DFT results

Crystal & Case & Theory & Remark & Result \\
\hline
a Si vacancy near the interface of SiO2 on relaxed Si0.5Ge0.5(001) & 8.9 Å into the Si0.5Ge0.5 from interface 2, at a site bonded to 2 Ge + 2 Si & HISS & one site in one model; the same calculation in HSE06 missed its lab check & +1/0 CTL relative to the Si₀.₅Ge₀.₅ VBM 0.05 eV \\
a Si vacancy with added 2 H near the interface of pseudomorphic Si0.5Ge0.5 on Si(001) & 3.4 Å into the Si from interface 1 & TASK & one site in one model; the same calculation in HSE06 missed its lab check & 0/-1 CTL relative to the Si₀.₅Ge₀.₅ VBM 0.31 eV \\